a-SiO2 with OH coverage of 4.1 nm⁻², C atom (in C12H34N4Zr; bonded to 3 H and C; 1.3 Å above the adsorbate-free surface's top heavy atom; one of 3 alike) of reacted Zr(NEtMe)4 (turned into C12H34N4Zr (with H2 from the slab, on O)), coverage 0.69 per nm² / r2SCAN+rVV10 (remark: one small patch, and a learned potential made the glass; the surface is metastable, as it has a lower form; other products may be lower) / bond length d(C-H): 1.09 Å / r(C-C): 1.52 Å
a-HfO2 with OH coverage of 6.7 nm⁻², C atom (bonded to H and 2 C; one of 5 alike) of intact adsorbed benzaldehyde, coverage 0.84 per nm² / r2SCAN+rVV10 (remark: one small patch, and a learned potential made the glass) / bond length d(C-H): 1.08 Å / shortest C–C bond length: 1.38 Å / d_max(C–C): 1.40 Å / Δz above the uppermost heavy atom of the adsorbate-free surface: 0.2 Å
Ru(0001)-(2×2) with 0.25 ML of O in hcp sites, C atom (in C6H14NSi; bonded to 3 H and C; one of 4 alike) of reacted SiH3(NiPr2) (split into C6H14NSi (on O and Ru) and 3 × H (on Ru)), coverage 0.99 per nm² / r2SCAN+rVV10 (remark: other products may be lower) / bond length d(C-H): 1.09 Å / r(C-C): 1.53 Å / Δz above the uppermost heavy atom of the adsorbate-free surface: 3.4 Å